Simulation summary

r²SCAN predicts that Y6WO12 (R-3) has a formation energy of -3.6 eV per atom. When it is measured, the formation enthalpy is -6694 kJ/mol.

r²SCAN+rVV10 gives Sc2GeSe (P4/mmm, No. 123) a formation energy of -1.4 eV per atom.

r²SCAN gives ZrNbP (Pnma, No. 62) a formation energy of -1.2 eV per atom.

r²SCAN predicts that Y4Ni2GaGe4 (C2/m, No. 12) has a formation energy of -0.8 eV per atom.

r²SCAN gives Sr3Fe2O5 (Immm, No. 71) a formation energy of -2.4 eV per atom.

r²SCAN+U predicts that Mn3O2F4 (P42/mnm) has a formation energy of -2.5 eV per atom.

r²SCAN gives MnSc2S4 (Fd-3m) a formation energy of -1.9 eV per atom.

r²SCAN gives ErCdGa (P-62m, No. 189) a formation energy of -0.6 eV per atom.

r²SCAN+rVV10 gives Ce7O12 (R-3, No. 148) a formation energy of -3.8 eV per atom.

r²SCAN+rVV10 gives TlHfTe2 (R-3m, No. 166) a formation energy of -0.7 eV per atom.

r²SCAN gives BaAg4Ge2 (R-3m, No. 166) a formation energy of -0.2 eV per atom.

GGA-PBEsol gives B20 RuGe (P213, No. 198) a formation energy of -0.3 eV per atom.

r²SCAN predicts that Y4IrTe (Pnma, No. 62) has a formation energy of -0.9 eV per atom.

r²SCAN+U predicts that Sc3CrO6 (R-3, No. 148) has a formation energy of -3.6 eV per atom.

r²SCAN predicts that Ti2SnO6 (P-31m, No. 162) has a formation energy of -2.8 eV per atom.

r²SCAN+rVV10 gives RbCO2N5 (Cc, No. 9) a formation energy of -0.2 eV per atom.